Computed values

formula  system  theory  remark  mean Cl-Pd ICOHP for added Cl bonded to 4 Pd [eV]  ICOBI bond index of the Cl–Pd bonds, averaged over added Cl with Pd coordination number 4
initially clean Pd(100) after adsorption of 0.8 Cl atoms per nm²  1.21 nm² slab cell  r2SCAN+rVV10  from a provisional projection; its electronic state is in doubt; r2SCAN+rVV10's magnetism here may be an artefact  -1.29  0.19